With PBEsol, we obtain for Al/Ta co-substituted rutile TiO2 (1 Al and 1 Ta per 8 f.u., each replacing one Ti) (monodomain (001) epilayer, -2% biaxial strain, most stable arrangement identified, sp. gr. Cm, ideal rutile crystal axes a ≤ b, constant-strain conditions at 0 K) (remark: the same calculation in r2SCAN+rVV10 missed its lab check; the cell is polar, so this may be a frozen ferroelectric's response; undoped rutile TiO2 comes out much too soft) an out-of-plane εr between E = −1 and +1 MV/cm of 101, an induced OOP polarization at 1 MV/cm (dielectrically stiffer sense) of 8.79 μC/cm² and a dielectric energy storage density under 1 MV/cm perpendicular to the film for the stiffer field sign of 4.36 J/cm³.